Computed values

Compound; Case; Method; Remark; Ea,app (from the gas-phase reactant) [eV]
HCHO(ads) → CH2(ads) + O(ads) on Rh(111) at a CH2CHCH2 precoverage of 3.0 nm⁻²; simulation cell of 1.01 nm² in the surface plane; optB88-vdW//rev-vdW-DF2; "the same calculation in rev-vdW-DF2 missed its lab check on clean surfaces' barriers; any barrier to entering the layer is left out"; -0.01